DFT results

Q: What does rev-vdW-DF2 give for H2O* on F-precovered Ru(0001), 11.8 F nm⁻² (periodic surface cell of 1.02 square nanometres) (remark: this method missed its lab check on clean surfaces)?
A: The binding energy to the surface (negative if bound) is -1.47 eV and the ΔE_ads relative to the clean surface (positive = weaker adsorption) is -0.86 eV.

Task: estimate the r²SCAN+rVV10//rev-vdW-DF2 result for the bond scission of adsorbed HCO that gives CO* and H* on rhodium (100) (remark: the same calculation in rev-vdW-DF2 missed its lab check).
Answer: activation barrier relative to the adsorbed reactant 0.45 eV